DFT results

Task: estimate the HSE06 result for trigonal CaIn2Ge2 (space group P-3m1, No. 164) (remark: doubtful: it includes the strain energy of another functional's geometry).
Answer: formation enthalpy -0.30 eV per atom

Q: What does HSE06 give for hexagonal V4SnB2Se (space group P-6m2, No. 187) (remark: doubtful: it includes the strain energy of another functional's geometry)?
A: The formation enthalpy is -0.49 eV per atom.